{"compound": "VRuPtPd", "space_group": "Pmmm", "method": "hybrid DFT (HSE06)", "density of states within about 0.2 eV of the Fermi level [states/eV per atom]": 0.643, "mean Fermi velocity [10⁵ m/s]": 4.140}
{"compound": "Sn4Ge7Pb", "space_group": "P3m1", "method": "GFN1-xTB (tight binding)", "elastic constant C44 [GPa]": 17.78, "Poisson's ratio (Hill average)": 0.363, "longitudinal speed of sound in a polycrystal [km/s]": 3.735, "transverse speed of sound in a polycrystal [km/s]": 1.730, "elastic Debye temperature [K]": 190.3}
{"compound": "BaAg2S2", "space_group": "I41/amd", "method": "DFT (PBEsol)", "elastic constant C33 [GPa]": 109.6, "elastic constant C44 [GPa]": 7.54, "Poisson's ratio (Hill average)": 0.345, "longitudinal speed of sound in a polycrystal [km/s]": 3.259, "transverse speed of sound in a polycrystal [km/s]": 1.586, "elastic Debye temperature [K]": 180.1}
{"compound": "Hf2Zr2C", "space_group": "P-3m1", "method": "WC", "density of states within about 0.2 eV of the Fermi level [states/eV per atom]": 0.705}
{"compound": "cinnabar-type HgTe", "system": "+3.6% shear strain between [11-20] and [0001]", "method": "r²SCAN+D4", "calculated smallest direct gap [eV]": 0.943, "experimental value": "unstrained HgTe (zincblende, F-43m): band gap 0.0 eV (298 K, zero-gap, direct)"}
{"compound": "WMoS3Se", "space_group": "P3m1", "system": "at 1 GPa", "method": "DFT (LDA)", "volume [Å³ per atom]": 17}
{"compound": "Rb2NaIrCl6", "space_group": "I4/m", "method": "hybrid DFT (HSE06)", "bulk modulus [GPa]": 22}
{"compound": "Ta2NbCN2", "space_group": "Cm", "method": "DFT (PBEsol)", "bulk modulus [GPa]": 335}
{"compound": "La2S3", "space_group": "Fddd", "method": "DFT (PBEsol)", "density [g/cm³]": 4.035, "mean distance to the nearest neighbour [Å]": 2.836, "lattice constant a [Å]": 8.495, "lattice constant b [Å]": 11.68, "lattice constant c [Å]": 24.83, "mean distance from the La site to its 6 nearest neighbours [Å]": 2.874, "experimental value": "La2S3 (phase not stated): density 4.93 g/cm³"}
{"compound": "VRuNi2", "space_group": "P4/mmm", "method": "DFT (PBEsol)", "lowest optical phonon at the zone centre (negative if imaginary) [cm⁻¹]": 152.7}
{"compound": "K3Sc3TeSe5", "space_group": "Cm", "method": "hybrid DFT (HSE06)", "longitudinal speed of sound in a polycrystal [km/s]": 4.369, "transverse speed of sound in a polycrystal [km/s]": 2.563, "elastic Debye temperature [K]": 281.2}
{"compound": "Hf3C2N", "space_group": "P-3m1", "method": "MACE-MPA-0 (machine-learned potential)", "elastic constant C44 [GPa]": 191.0, "Poisson's ratio (Hill average)": 0.217, "longitudinal speed of sound in a polycrystal [km/s]": 6.369, "transverse speed of sound in a polycrystal [km/s]": 3.830, "elastic Debye temperature [K]": 547.6}
{"compound": "PdPtF6", "space_group": "R-3", "method": "DFT (r2SCAN)", "lowest optical phonon at the zone centre (negative if imaginary) [cm⁻¹]": 82.71}
{"compound": "SrCoO6Br", "space_group": "P312", "method": "DFT (r2SCAN)", "mean electron effective mass [electron masses]": 1.35}
{"compound": "Cu2MgSnSSe3", "space_group": "Cm", "method": "r²SCAN+rVV10", "formation energy [eV per atom]": -0.6}
{"compound": "PRhF6", "space_group": "R-3", "method": "DFT (PBEsol)", "formation energy [eV per atom]": -1.9}